DFT results

r2SCAN+U predicts that Fe7NbO48P12 [P1, triclinic] has a net magnetic moment μ of 0.05 μ_B/atom.

DFT-r2SCAN gives AgBa3Rh [P2_1/m, monoclinic] a net magnetic moment μ of 0.00 μ_B/atom.

DFT-r2SCAN predicts that Cd2ZnPuO6 [R3] has a net magnetic moment μ of 0.00 μ_B/atom.

r2SCAN+U gives F5Mn3O [Cmmm, orthorhombic] a net magnetic moment μ of 0.00 μ_B/atom.

r2SCAN+U gives SrCrF4 [I4/mcm] a net magnetic moment μ of 0.67 μ_B/atom.

r2SCAN+U predicts that CuMg2Nb2O8 [C2/c, monoclinic] has a net magnetic moment μ of 0.08 μ_B/atom.

r2SCAN+U gives Na2InMoF8 [Cmmm] a net magnetic moment μ of 0.25 μ_B/atom.

DFT-r2SCAN predicts that KCoNpN3 [P-1] has a net magnetic moment μ of 0.00 μ_B/atom.